compound & space group & functional & bulk modulus B$_{0}$ [GPa] \\
\hline
Ca6Mg2O & Fm-3m & MACE-MPA-0 (machine-learned potential) & 28 \\
Ga$_{2}$O$_{7}$V$_{2}$ & C2/m & PBEsol & 159 \\